DFT results

## initially bare Si(100), with buckled dimers (p(2×2)), after adsorbing 10.2 Br per nm², reaction HBr(g) → Br(surface) + 1/2 H2(g), 1.18 nm² cell
RPBE//r2SCAN+rVV10 results
remark: r2SCAN+rVV10 missed its lab check on metals; a rebuilt layer, which a real surface needn't reach
average reaction energy from zero to this coverage: -0.88 eV